First-principles data

r2SCAN+rVV10 run on NiP2Se7 (C2, monoclinic) finished: calculated E_g = 0.52 eV
r2SCAN meta-GGA run on Mn4Fe5 (P4/nmm, tetragonal) finished: calculated E_g = 0.00 eV
r2SCAN meta-GGA run on MnAu6Zn (Pcca, orthorhombic) finished: calculated E_g = 0.00 eV
HSE06 hybrid DFT run on KClF4 (I4/mcm) finished: calculated E_g = 5.51 eV
r2SCAN+U run on CuCrTiO4 (P21/m, monoclinic) finished: calculated E_g = 1.23 eV
evGW0 run on Ga4Al2Te3S3 (Cm, monoclinic) finished: calculated E_g = 1.89 eV
r2SCAN meta-GGA run on CsK2LiGe3Si (Pnma, orthorhombic) finished: calculated E_g = 1.64 eV
r2SCAN+U run on BaNi2HfO6 (Pmm2, orthorhombic) finished: calculated E_g = 0.56 eV
HSE06 hybrid DFT run on PdS2O7 (Cmcm, orthorhombic) finished: calculated E_g = 2.55 eV
r2SCAN meta-GGA run on YPd15Sn4 (P4/mmm) finished: calculated E_g = 0.00 eV
r2SCAN meta-GGA run on DyFe2Co3 (P63mc) (remark: 4f levels left out) finished: calculated E_g = 0.00 eV
DD-r2SCANH with spin-orbit coupling run on Ag2SiO3 (Cmc21, orthorhombic) finished: calculated E_g = 2.54 eV
r2SCAN meta-GGA run on Ta2VN5 (Cmcm, orthorhombic) finished: calculated E_g = 0.84 eV
HSE06 hybrid DFT run on Sn2VO4 (P42/mbc, tetragonal) finished: calculated E_g = 1.45 eV
r2SCAN meta-GGA run on CaAg4O3 (Ima2, orthorhombic) finished: calculated E_g = 1.06 eV
r2SCAN+U run on PdTiO2 (Pm) finished: calculated E_g = 0.00 eV
r2SCAN meta-GGA run on Ti4CrMnInSb (Pmm2, orthorhombic) finished: calculated E_g = 0.00 eV
r2SCAN+U run on NiTiMoO6 (P-1, triclinic) finished: calculated E_g = 2.96 eV
HSE06 hybrid DFT run on LiGa2AsSe2 (I-4m2) finished: calculated E_g = 1.80 eV
HSE06 hybrid DFT run on Cu3NiO5 (P-1) finished: calculated E_g = 0.58 eV
HSE06 hybrid DFT run on In2RuSbO8 (P2/c) finished: calculated E_g = 2.42 eV
HSE06 hybrid DFT run on ReO2 (Pbcn) finished: calculated E_g = 1.07 eV
r2SCAN meta-GGA run on VAu (P4/mmm) finished: calculated E_g = 0.00 eV
r2SCAN meta-GGA run on NaIF6 (Fm-3m, cubic) finished: calculated E_g = 4.46 eV